Calculated properties

At the hybrid DFT (HSE06) level, Ga3AlBSb5 (R3m) (+3% biaxial strain in the (0001) plane, other dimensions held) shows a density of states N(E) averaged over approximately EF ± 0.2 eV of 0.037 states/eV per atom, an elastic strain energy of 20.02 meV atom⁻¹ and an average in-plane stress (tensile positive) of 3.729 GPa.
At the DFT (r2SCAN) level, Sc2Zn5Hg (Amm2) (on the lattice of Sc2Zn5In) shows a density of states N(E) averaged over approximately EF ± 0.2 eV of 0.461 states/eV per atom.
According to DFT (r2SCAN), CuTi4Al5 (P4/mmm) (+0.75% shear strain between [001] and [110]) has a density of states N(E) averaged over approximately EF ± 0.2 eV of 0.653 states/eV per atom, an elastic strain energy of 0.336 meV atom⁻¹ and a τ of 0.928 GPa.
At the MS0 level, Mo₂IrAg₂Pt₃ (Pmm2) (uniaxially strained by -1% along [001]) shows a density of states N(E) averaged over approximately EF ± 0.2 eV of 0.900 states/eV per atom.